First-principles data

| Compound | Case | Method | Remark | Result |
|---|---|---|---|---|
| a-InGaZnO (In:Ga:Zn = 5:1:6) | O atom (bonded to 3 In; to 4 In without the defect; 3.89 Å from the defect) at an O vacancy holding two H (charge +2; as one H on metal and a hydroxyl; the missing O was bonded to 1 In and 2 Zn; nearest metals Zn at 1.9 Å, Zn at 2.0 Å, In at 2.2 Å, Zn at 2.7 Å and Zn at 3.1 Å) | r2SCAN | such values missed their lab check; a learned potential made the glass | ¹⁷O quadrupole coupling constant (C_Q) 3.58 MHz; electric-field-gradient (EFG) asymmetry η 0.85 |
| h-BN | H interstitial defect complexed with Si replacing B, at the measured lattice, charge +1, spin 1/2, about Cs symmetry, nucleus: Si with 3 N at 1.69 to 1.80 Å, part of the defect and with the most spin | PBEsol on HSE06 geometries | this charge is never the stable one; the isotropic part lacks core polarization | isotropic ²⁹Si hyperfine parameter A_iso -925 MHz; ²⁹Si anisotropic HFCC A_aniso (A∥ = A_iso + 2A_aniso) -58.3 MHz |